First-principles data

Compound  Symmetry  Functional  Maximum ρλ over the transport axes [×10⁻¹⁶ Ω m²]
TiGeSi  C2/c  r2SCAN meta-GGA  14.6